First-principles data

compound  case  functional  remark  lattice thermal conductivity at room temperature with defect scattering from force-constant changes only [W/m·K]
4H-SiC  platinum dopant on a silicon site, 4H polytype, hexagonal (h) Si site, charge +2, no free-carrier scattering, 1e20 defects/cm³, averaged over directions  PBEsol (partly with r²SCAN force constants) + T-matrix and Boltzmann transport  the same calculation in r2SCAN missed its lab check on dopants that give free carriers; the defect's scattering is probably a little low; from a small supercell, whose images affect the defect strongly  281